Computed values

## Cs5USe5 in C2/m
r²SCAN+rVV10 results
CBM effective mass: 4.50 m₀

## Rb2Mo2O7 in P-1
HSE06 hybrid DFT results
calculated band gap E_g: 4.94 eV

## Sc2RhIn8 in P4/mmm
r2SCAN meta-GGA results
atomic volume: 22.1 Å^3/atom

## Rh2Pd4Pt5 in C2/m
r2SCAN meta-GGA results
number of 4d electrons per rhodium atom in filled states: 8.1
occupied Rh 4d band center relative to the Fermi level: -2.71 eV
number of 4d electrons per palladium atom in filled states: 9.2
occupied Pd 4d band center relative to the Fermi level: -2.91 eV
number of 5d electrons per platinum atom in filled states: 8.9
occupied Pt 5d band center relative to the Fermi level: -3.32 eV

## LiSc2TaN4 in Fmm2
r²SCAN + spin-orbit coupling results
hole-band spin splitting: 0.00 meV
CB spin splitting: 0.00 meV
conduction band spin splitting parameter α_c: 0.08 eV Å

## C36H24Cl4N2O8 in P-1
r²SCAN+rVV10 results
minimum H–O interatomic distance: 1.06 Å
minimum H–N interatomic distance: 1.07 Å
minimum C–H interatomic distance: 1.08 Å
minimum C–O interatomic distance: 1.22 Å
C–C nearest-neighbor distance: 1.35 Å
minimum C–Cl interatomic distance: 1.72 Å

## BaNi2Ga2 in P21/c
r2SCAN meta-GGA results
minimum Ni–Ga interatomic distance: 2.33 Å
minimum Ba–Ni interatomic distance: 3.11 Å

## 6H perovskite NaBa3Os2O9
r2SCAN meta-GGA results
dip position in the reflection spectrum: 740 nm
reflectance at the dip: 13 %

## NaNpBr5 in C2/c
r²SCAN+rVV10 results
ΔE to next VB (same spin): 0.21 eV

## HfNi3Ga2 in P6_3/mmc
r2SCAN meta-GGA results
DOS at E_F with SOC: 0.63 per eV per atom

## Ni6ZnSn in P-6m2
r2SCAN meta-GGA results
remark: metallic, and in good metals electrons carry most of the heat
bulk-to-shear modulus ratio: 2.45
P-wave velocity V_P: 5.50 km/s
v_t: 2.83 km/s
average sound velocity: 3.17 km/s
Debye temperature T_D: 413 K
minimum lattice thermal conductivity: 1.2 W/m-K

## Ta3B2 in P4/mbm
r2SCAN meta-GGA results
interband imaginary permittivity ε″ at 0.5 eV: 33
interband imaginary permittivity ε″ at 0.75 eV: 33
interband imaginary permittivity ε″ at 1 eV: 30
interband imaginary permittivity ε″ at 1.25 eV: 29
interband imaginary permittivity ε″ at 1.5 eV: 25
interband imaginary permittivity ε″ at 2 eV: 22

## CsAgPdF6 in P312
r2SCAN meta-GGA results
fluorine electric field gradient (V_zz): 20.6 ×10²¹ V/m²
(V_xx − V_yy)/V_zz at the F site: 0.19

## Mg8Pd2Pt in Immm
r2SCAN meta-GGA results
minimum Mg–Pd interatomic distance: 2.76 Å
minimum Mg–Pt interatomic distance: 2.82 Å

## KPtAtO6 in P312
r²SCAN + spin-orbit coupling results
hole-band spin splitting: 85 meV
valence-band spin-splitting coefficient α: 0.36 eV Å
CB spin splitting: 51 meV
conduction band spin splitting parameter α_c: 0.27 eV Å

## Pt5Zn in C2/m
r2SCAN meta-GGA results
interband imaginary permittivity ε″ at 3 eV: 11
interband imaginary permittivity ε″ at 5 eV: 5.4

## CuGa5 in I4/mcm
r2SCAN meta-GGA results
L*: 93
CIELAB a*: 0.00
CIELAB b*: 0.00
C* value in CIELAB color space: 1

## Sr2Ir3As4 in Fmmm
r2SCAN meta-GGA results
free-carrier plasma frequency: 2.16 eV
rms band velocity at the Fermi level: 2.55 ×10⁵ m/s
λ × ρ_0: 28.3 ×10⁻¹⁶ Ω m²
lowest plasma frequency ω_p: 1.98 eV
highest plasma frequency ω_p in any direction: 2.35 eV
product of resistivity and electron mean free path along the most favourable axis: 25.3 ×10⁻¹⁶ Ω m²

## Mg2Pt5Ge in Pbam
r2SCAN meta-GGA results
mean atoms-in-molecules (AIM) charge on Mg: 1.65 e
mean atoms-in-molecules (AIM) charge on Pt: -0.78 e
mean atoms-in-molecules (AIM) charge on Ge: 0.58 e

## K3Ce3MnS8 in R-3m
r²SCAN+rVV10 results
mean Bader atomic volume of potassium: 21.6 Å³
mean Bader atomic volume of cerium: 19.0 Å³
mean Bader atomic volume of manganese: 12.5 Å³
mean Bader atomic volume of sulfur: 33.6 Å³

## Mn3Fe in Cmmm
r2SCAN meta-GGA results
net magnetic moment μ: 0.00 μB per atom

## ZnIn2Po4 in I-4
r²SCAN+rVV10 results
DOS at E_F with SOC: 0.004 per eV per atom

## Ba2Ge2Te5 in Pna2_1
r²SCAN+rVV10 results
tellurium 5s band centre (filled states only, valence band top at zero): -10.43 eV
number of 5p electrons per tellurium atom in filled states: 4.7
tellurium 5p band centre (filled states only, valence band top at zero): -1.87 eV

## CuTc2O8 in P-1
r²SCAN+rVV10 results
CBM effective mass: 11.00 m₀

## CdMnO2Cl in P21/m
HSE06 hybrid DFT results
calculated lowest direct bandgap: 3.21 eV

## Sr2ZnP in Amm2
r²SCAN+rVV10 results
average interband ε₂ between 800 and 2500 nm: 4.5

## Ta5Nb4Mo in P4/mmm
r2SCAN meta-GGA results
interband imaginary permittivity ε″ at 3 eV: 19
interband imaginary permittivity ε″ at 5 eV: 21

## La2Pt4Zn3Ga in P-4m2
r2SCAN meta-GGA results
B_0: 122 GPa

## Co6Ni5Pt in Immm
r2SCAN meta-GGA results
calculated band gap E_g: 0.00 eV

## NaPb2NpTe4 in P2/m
r²SCAN+rVV10 results
hole effective mass at 11° from [10−1]: 0.23 m₀
hole effective mass at 10° from [101]: 2.5 m₀
hole effective mass along b: 2.7 m₀

## Pt2AuGa in P4/mmm
r2SCAN meta-GGA results
B_0: 207 GPa

## PtIrS4 in C2/m
r²SCAN+rVV10 results
B_0: 75 GPa